{"compound": "clean platinum (111) surface", "system": "reaction Ru(C6H6)(chd) → C12H13Ru* + H* (by C-H scission; Ru(C6H6)(chd) = (benzene)(1,3-cyclohexadiene)ruthenium), lateral cell area 1.07 nm², under 10 Pa of gas", "method": "transition-state theory on rev-vdW-DF2//r²SCAN+rVV10", "remark": "this method missed its lab check on sticking probabilities; a lower, reacted state exists; its electronic state is in doubt; the saddle may be that of another motion", "log10 of the site-normalised net rate (s⁻¹) at 150 °C, parallel reactions not considered": 4.2, "log10 of the site-normalised net rate (s⁻¹) at 250 °C, parallel reactions not considered": 4.1, "log10 of the site-normalised net rate (s⁻¹) at 350 °C, parallel reactions not considered": 4.0, "log10 of the site-normalised net rate (s⁻¹) at 450 °C, parallel reactions not considered": 3.6}
{"compound": "amorphous TiO2 with 4.1 OH per nm²", "system": "reaction Ru(tmm)(CO)3 → Ru(tmm)(CO)2* + CO (Ru(tmm)(CO)3 = tricarbonyl(trimethylenemethane)ruthenium) at a full inhibitor layer of pyridine (bound by pyridine + H* → C5H6N*; 1.4 per nm²), 1.46 nm² cell, gas at 10 Pa", "method": "transition-state theory on ωB97M-V//r²SCAN+rVV10", "remark": "not checked against measurements; an unconfirmed saddle; one patch of a glass that a learned potential made; the reference layer relaxed to a lower form; the separated products may be too high; with estimated vibrations", "log10 of the site-normalised net rate (s⁻¹) at 150 °C, parallel reactions not considered": -11.0, "log10 of the site-normalised net rate (s⁻¹) at 250 °C, parallel reactions not considered": -9.1, "log10 of the site-normalised net rate (s⁻¹) at 350 °C, parallel reactions not considered": -7.7}